First-principles data

Task: estimate the GGA-PBE result for the (010) surface plane of W2GeSi3 (space group Amm2) (6.9 Å thin film).
Answer: mean distance to the nearest neighbour 2.546 Å, distance between the film's outermost nuclei 5.192 Å and shortest distance between two atoms 2.480 Å

Q: What does rVV10 give for a sheet of SnGeS2 (space group Pmc21) (2 layers)?
A: The mean distance to the nearest neighbour is 2.528 Å, the height between the outermost atoms is 8.336 Å and the mean spacing of the layers is 5.550 Å.

Task: estimate the GGA-PBEsol result for the (10-10) surface of NiAs-type VP (space group P63/mmc) (5.3 Å film).
Answer: mean distance to the nearest neighbour 2.340 Å, distance between the film's outermost nuclei 4.626 Å and shortest distance between two atoms 2.327 Å

Q: What does GGA-PBE give for the (010) surface plane of orthorhombic nickel monogermanide (3.5 Å thin film)?
A: The mean distance to the nearest neighbour is 2.390 Å, the distance between the film's outermost nuclei is 2.659 Å and the shortest distance between two atoms is 2.390 Å.

Q: What does GGA-PBEsol give for the (010) surface plane of nickel diantimonide (NiSb2) (space group Pnnm) (6.3 Å thin film)?
A: The mean distance to the nearest neighbour is 2.486 Å, the distance between the film's outermost nuclei is 4.771 Å and the shortest distance between two atoms is 2.480 Å.

Q: What does GGA-PBEsol give for the (100) surface plane of Ga2BAsSb2 (space group Imm2) (7.9 Å thin film)?
A: The mean distance to the nearest neighbour is 2.270 Å, the distance between the film's outermost nuclei is 6.602 Å and the shortest distance between two atoms is 2.044 Å.

Task: estimate the GGA-PBEsol result for the (010) surface plane of HfTi2NbN4 (space group C2/m) (7.6 Å thin film).
Answer: mean distance to the nearest neighbour 2.041 Å, distance between the film's outermost nuclei 6.058 Å and shortest distance between two atoms 1.971 Å

Task: estimate the rVV10 result for a freestanding sheet of SnPtSe4 (space group P2/m) (2-layer slab).
Answer: mean distance to the nearest neighbour 2.604 Å, height between the outermost atoms 8.682 Å and mean spacing of the layers 5.620 Å

Task: estimate the r²SCAN result for a freestanding sheet of Sn2Ge2TeSe7.
Answer: mean distance to the nearest neighbour 2.622 Å, height between the outermost atoms 3.349 Å, lattice constant a 7.522 Å, lattice constant b 13.04 Å, mean distance from Se to its 3 nearest neighbours 2.650 Å and mean distance from Te to its 3 nearest neighbours 2.835 Å

Q: What does GGA-PBE give for the (100) surface of Al2O3 (space group Pbcn) (7.1 Å film)?
A: The mean distance to the nearest neighbour is 1.832 Å, the distance between the film's outermost nuclei is 5.510 Å and the shortest distance between two atoms is 1.780 Å.

Task: estimate the r²SCAN result for the (100) surface plane of TaWN2 (space group Imm2) (8.7 Å thin film).
Answer: mean distance to the nearest neighbour 2.132 Å, distance between the film's outermost nuclei 7.135 Å and shortest distance between two atoms 2.062 Å

Task: estimate the GGA-PBE result for the (001) surface plane of FeSi-type osmium monosilicide (space group P213) (9.6 Å thin film).
Answer: mean distance to the nearest neighbour 2.381 Å, distance between the film's outermost nuclei 8.317 Å and shortest distance between two atoms 2.303 Å

Q: What does GGA-PBE give for the (110) surface plane of Co2GaSn (space group P4/mmm) (6.4 Å thin film)?
A: The mean distance to the nearest neighbour is 2.541 Å, the distance between the film's outermost nuclei is 4.907 Å and the shortest distance between two atoms is 2.433 Å.

Task: estimate the r²SCAN result for the (010) surface plane of ScIn2Cu3O6 (space group C2/m) (4.9 Å thin film).
Answer: mean distance to the nearest neighbour 1.874 Å, distance between the film's outermost nuclei 3.115 Å and shortest distance between two atoms 1.787 Å

Q: What does GGA-PBEsol give for the (100) surface of rutile WO2 (space group P42/mnm) (5.0 Å film)?
A: The mean distance to the nearest neighbour is 1.941 Å, the distance between the film's outermost nuclei is 5.122 Å and the shortest distance between two atoms is 1.941 Å.

Q: What does GGA-PBEsol give for the (11-20) surface plane of GaAlAsSb (space group P3m1) (6.3 Å thin film)?
A: The mean distance to the nearest neighbour is 2.501 Å, the distance between the film's outermost nuclei is 4.869 Å and the shortest distance between two atoms is 2.429 Å.

Task: estimate the GGA-PBEsol result for the (110) surface plane of LaCu2In (space group Fm-3m) (7.2 Å thin film).
Answer: mean distance to the nearest neighbour 2.776 Å, distance between the film's outermost nuclei 4.973 Å and shortest distance between two atoms 2.712 Å

Q: What does rev-vdW-DF2 give for a freestanding sheet of GeBiSbS4 (space group R3m) (2-layer slab)?
A: The mean distance to the nearest neighbour is 2.712 Å, the height between the outermost atoms is 22.12 Å and the mean spacing of the layers is 12.40 Å.

Task: estimate the GGA-PBE result for the (11-20) surface of TaC (space group P63/mmc) (7.4 Å film).
Answer: mean distance to the nearest neighbour 2.103 Å, distance between the film's outermost nuclei 5.682 Å and shortest distance between two atoms 2.090 Å

Task: estimate the r²SCAN result for the (010) surface plane of copper germanium selenide (Cu2GeSe3) (space group Cc) (6.0 Å thin film).
Answer: mean distance to the nearest neighbour 2.368 Å, distance between the film's outermost nuclei 4.471 Å and shortest distance between two atoms 2.339 Å

Task: estimate the GGA-PBE result for the (0001) surface plane of aluminum monophosphide (AlP) (space group R-3m) (19.7 Å thin film).
Answer: mean distance to the nearest neighbour 2.342 Å, distance between the film's outermost nuclei 17.24 Å and shortest distance between two atoms 2.249 Å

Task: estimate the GGA-PBE result for the (110) surface of MnFeNi2 (space group P4mm) (5.2 Å film).
Answer: mean distance to the nearest neighbour 2.454 Å, distance between the film's outermost nuclei 4.119 Å and shortest distance between two atoms 2.426 Å

Q: What does r²SCAN give for the (100) surface plane of NiCu6 (space group C2/m) (4.1 Å thin film)?
A: The mean distance to the nearest neighbour is 2.438 Å, the distance between the film's outermost nuclei is 3.286 Å and the shortest distance between two atoms is 2.413 Å.

Task: estimate the GGA-PBEsol result for the (110) surface plane of rock-salt scandium(III) nitride (space group Fm-3m) (7.9 Å thin film).
Answer: mean distance to the nearest neighbour 2.143 Å, distance between the film's outermost nuclei 6.137 Å and shortest distance between two atoms 2.113 Å